DFT results

r2SCAN meta-GGA gives Hf<sub>5</sub>NbZn<sub>4</sub> in P4/mmm, tetragonal an intensity reflection coefficient at 450 nm of 53 %, an intensity reflection coefficient at 550 nm of 54 %, an intensity reflection coefficient at 633 nm of 55 % and an intensity reflection coefficient at 650 nm of 54 %. r2SCAN meta-GGA gives SrAlIO<sub>6</sub> in P-31c, trigonal a DOS effective mass m<sub>d</sub>* of the conduction band of 0.69 m0, a conduction band effective density of states N<sub>c</sub> at 300 K of 1.4e+19 per cm³, a ΔE to next CB of 0.26 eV, a valence-band hole effective mass of 9.2 m0, a hole density-of-states effective mass of 18 m0 and an effective density of states for holes at T = 300 K of 2e+21 per cm³. r2SCAN meta-GGA predicts that FeCo<sub>5</sub>Ga<sub>2</sub> in I4/mmm, tetragonal (remark: metallic, and in good metals electrons carry most of the heat) has a B/G of 1.96, a compressional wave velocity of 5.87 km/s, a transverse wave speed c<sub>T</sub> of 3.23 km/s, a Debye-averaged speed of sound of 3.60 km/s, a Debye characteristic temperature of 474 K and a minimum lattice contribution to the thermal conductivity of 1.3 W/(m K). r2SCAN+rVV10 gives C<sub>18</sub>H<sub>20</sub>CuN<sub>6</sub>O<sub>8</sub> in P-1, triclinic a θ<sub>CW</sub> of -0.51 K. r2SCAN meta-GGA gives Ti<sub>6</sub>GaGe in P-6m2, hexagonal a net spin moment of 0.00 μB/atom. r2SCAN meta-GGA gives InGa<sub>2</sub>Al in Pmmm, orthorhombic a bulk modulus B of 57 GPa. r2SCAN meta-GGA predicts that KNpO<sub>2</sub>(CO<sub>3</sub>) in P6<sub>3</sub>/mmc, hexagonal has an electron effective mass in the ab plane of 30 m0. r2SCAN shifted to the HSE06 gap gives Cd<sub>2</sub>MnS<sub>3</sub> in Cm, monoclinic a calculated onset energy in excess of the band gap E<sub>g</sub> of 0.06 eV, a direct optical absorption onset E<sub>onset</sub> at 10 μm⁻¹ of 3.73 eV, a linear absorption coefficient (direct transitions, 589 nm) of 0.00 per μm and a maximum theoretical PV efficiency for a 0.5-micrometer-thick absorber (direct absorption only) of 9.4 %. r2SCAN+rVV10 gives C<sub>12</sub>H<sub>19</sub>Ga in P-1, triclinic an E<sub>hull</sub> of 102 meV atom⁻¹, a crystal binding energy relative to isolated atoms of 4.46 eV/atom and a calculated density of 1.40 g/cc. r2SCAN+rVV10 gives BNH<sub>2</sub>F<sub>2</sub> in Cmc2<sub>1</sub>, orthorhombic an average volume per atom of 7.6 Å3/atom. r2SCAN meta-GGA gives PbZn(SO<sub>4</sub>)<sub>2</sub> in R-3, rhombohedral a formation energy from the elements of -1.56 eV/atom. r2SCAN+rVV10 gives GaAlSe<sub>3</sub> in Cc, monoclinic a DOS effective mass m<sub>d</sub>* of the conduction band of 0.59 m0, a conduction band effective density of states N<sub>c</sub> at 300 K of 1.1e+19 per cm³, a ΔE to next CB of 0.57 eV, a valence-band hole effective mass of 1.2 m0, a hole density-of-states effective mass of 3.0 m0 and an effective density of states for holes at T = 300 K of 1.3e+20 per cm³. r2SCAN+rVV10 gives Rb2Na2BaSb2 in R-3m a DOS effective mass m<sub>d</sub>* of the conduction band of 0.17 m0, a conduction band effective density of states N<sub>c</sub> at 300 K of 1.8e+18 per cm³, a ΔE to next CB of 1.08 eV, a valence-band hole effective mass of 1.2 m0, a hole density-of-states effective mass of 2.5 m0 and an effective density of states for holes at T = 300 K of 9.9e+19 per cm³. r2SCAN+rVV10 gives C22H24N4O4Zn in P-1 an average volume per atom of 9.7 Å3/atom. r2SCAN+rVV10 gives AgBi<sub>5</sub>Te<sub>8</sub> in F-43m, cubic a shortest Ag–Te bond length of 2.82 angstrom and a shortest Bi–Te bond length of 2.98 angstrom. r2SCAN meta-GGA predicts that La5Ni2Al3 in Cmcm has a bare plasma frequency ω<sub>pl</sub> of 1.92 eV, a root-mean-square Fermi velocity of 2.02 ×10⁵ m/s, a bulk resistivity × electron mean free path of 29.0 ×10⁻¹⁶ Ω m², a minimum unscreened plasma frequency of 1.75 eV, a maximum plasma frequency of 2.12 eV and a resistivity scaling figure of merit ρλ for the best axis of 24.2 ×10⁻¹⁶ Ω m². r2SCAN + spin-orbit coupling gives caesium tetrafluorobromate in C2/c, monoclinic an electronic band gap at the r2SCAN+SOC level of 4.01 eV. r2SCAN meta-GGA predicts that Ba<sub>5</sub>Ga in P4/mmm, tetragonal has an elastic stiffness constant C<sub>11</sub> of 24.6 GPa, an elastic stiffness constant C<sub>12</sub> of 5.8 GPa, an elastic stiffness constant C<sub>13</sub> of 5.4 GPa, an elastic stiffness constant C<sub>33</sub> of 22.9 GPa, an elastic stiffness constant C<sub>44</sub> of 7.4 GPa and an elastic stiffness constant C<sub>66</sub> of 5.5 GPa. r2SCAN+rVV10 gives CsK2Ag3Sb2 in R-3m a bulk modulus B of 24 GPa. r2SCAN meta-GGA predicts that Ag<sub>2</sub>PO<sub>4</sub> in P-1, triclinic has an occupation n_4d per Ag atom of 9.6, a mean energy of the filled silver 4d states measured from the valence band edge of -2.63 eV, an occupation n_3p per P atom of 1.0, a mean energy of the filled phosphorus 3p states measured from the valence band edge of -5.99 eV, an occupation n_2p per O atom of 5.0 and a mean energy of the filled oxygen 2p states measured from the valence band edge of -3.94 eV. r2SCAN meta-GGA gives Ni<sub>2</sub>AuAl in Pmmn, orthorhombic a magnitude of C<sub>Q</sub>(Al) of 1.04 MHz and a highest NQR transition frequency for Al of 0.308 MHz. r2SCAN+rVV10 gives La<sub>8</sub>As<sub>4</sub>P<sub>3</sub>S in R-3m, rhombohedral a zz component of the P electric-field-gradient tensor in its principal axis system of 0.40 ×10²¹ V/m², a phosphorus electric field gradient (EFG) asymmetry parameter of 0.44, a zz component of the S electric-field-gradient tensor in its principal axis system of -0.22 ×10²¹ V/m², a sulfur electric field gradient (EFG) asymmetry parameter of 0.00, a magnitude of C<sub>Q</sub>(S) of 0.376 MHz and a highest NQR transition frequency for S of 0.188 MHz. r2SCAN meta-GGA gives AgZn<sub>6</sub>Al<sub>3</sub> in P-3m1, trigonal a hyperbolic bandwidth of 0.00 eV and an interband ε<sub>2</sub> averaged over 800–2500 nm of 75. r2SCAN+rVV10 gives CaBi<sub>2</sub>Cu<sub>2</sub>O<sub>4</sub>Se<sub>2</sub> in I4/mmm, tetragonal a (ρλ)_max (worst transport axis) of 74.7 ×10⁻¹⁶ Ω m².